First-principles data

OFR2 predicts that TiPdGe in P-6m2 has a density of states within about 0.2 eV of the Fermi energy of 0.519 states/eV per atom.
DFT-HSE06 gives InGa6As7 in R3m ((0001) in-plane biaxial strain of -1.6%) a calculated minimum direct energy gap of 1.017 eV.
DFT-PBEsol predicts that CoAg in R-3m ((0001) in-plane biaxial strain of +1.6%, no out-of-plane cell relaxation) has a magnetic moment of 0.86 μB/atom.
DFT-HSE06 gives 36H-SiC in P3m1 (-2.25% biaxial strain in the (0001) plane) a CBM effective mass of 0.52 m₀. Experiment gives unstrained SiC (α, wurtzite, P63mc) an electron mass of 0.6 m_e.